Simulation summary

Within r2SCAN, tetragonal LuFe<sub>4</sub>Al<sub>8</sub> [I4/mmm] is found to have a Bader partial charge averaged over Lu sites of 1.51 e, a Bader partial charge averaged over Fe sites of -2.13 e and a Bader partial charge averaged over Al sites of 0.88 e.

Co3Zn22 [C2/m] was studied in r2SCAN, where its Bader partial charge averaged over Co sites equals -0.40 e and its Bader partial charge averaged over Zn sites equals 0.05 e.

Within r2SCAN, orthorhombic Mg<sub>8</sub>Ag<sub>2</sub>Al [Imm2] is found to have a Bader partial charge averaged over Mg sites of 1.35 e, a Bader partial charge averaged over Ag sites of -3.64 e and a Bader partial charge averaged over Al sites of -3.51 e.

Within r2SCAN+rVV10, triclinic C<sub>14</sub>H<sub>14</sub>O<sub>6</sub> [P-1] is found to have a Bader partial charge averaged over C sites of 0.40 e, a Bader partial charge averaged over H sites of 0.10 e and a Bader partial charge averaged over O sites of -1.18 e.

Within r2SCAN, ZrNb2Ir [F-43m] is found to have a Bader partial charge averaged over Zr sites of 1.34 e, a Bader partial charge averaged over Nb sites of 0.40 e and a Bader partial charge averaged over Ir sites of -2.15 e.

Within r2SCAN, tau-boride Ni<sub>21</sub>Sn<sub>2</sub>B<sub>6</sub> is found to have a Bader partial charge averaged over Ni sites of 0.02 e, a Bader partial charge averaged over Sn sites of 0.68 e and a Bader partial charge averaged over B sites of -0.30 e.

Within r2SCAN, Zr3TaFe8 [R3m] is found to have a Bader partial charge averaged over Zr sites of 1.37 e, a Bader partial charge averaged over Ta sites of 0.62 e and a Bader partial charge averaged over Fe sites of -0.59 e.

Within r2SCAN, monoclinic Ca<sub>2</sub>MgNi<sub>2</sub> [C2/c] is found to have a Bader partial charge averaged over Ca sites of 1.26 e, a Bader partial charge averaged over Mg sites of 1.08 e and a Bader partial charge averaged over Ni sites of -1.80 e.

orthorhombic MoP [Pnma] was studied in r2SCAN, where its Bader partial charge averaged over Mo sites equals 0.83 e and its Bader partial charge averaged over P sites equals -0.83 e.

Within r2SCAN, tetragonal Sr<sub>2</sub>Ni<sub>4</sub>SnSb<sub>3</sub> [P-4m2] is found to have a Bader partial charge averaged over Sr sites of 1.38 e, a Bader partial charge averaged over Ni sites of -0.38 e, a Bader partial charge averaged over Sn sites of 0.03 e and a Bader partial charge averaged over Sb sites of -0.42 e.

monoclinic Cu<sub>8</sub>Zn<sub>2</sub>Al [C2/m] was studied in r2SCAN, where its Bader partial charge averaged over Cu sites equals -0.25 e, its Bader partial charge averaged over Zn sites equals 0.20 e and its Bader partial charge averaged over Al sites equals 1.64 e.

Within r2SCAN, monoclinic Ca<sub>2</sub>MgGa<sub>3</sub> [Cm] is found to have a Bader partial charge averaged over Ca sites of 1.33 e, a Bader partial charge averaged over Mg sites of 1.29 e and a Bader partial charge averaged over Ga sites of -1.32 e.